DFT results

* Na3Nb2Se6 (#162), bands: r2scan, kelvin: 600: r2SCAN+DMFT on the frontier bands at 600 K, paramagnetic paramagnet's gap by DMFT on the frontier bands 0.0 eV, mass enhancement by DMFT on the frontier bands 1.4, electronic heat capacity coefficient γ by DMFT on the frontier bands, per formula unit 25.6 mJ/(mol K²), paramagnet's lasting local moment along one axis by DMFT on the frontier bands 0.4 μB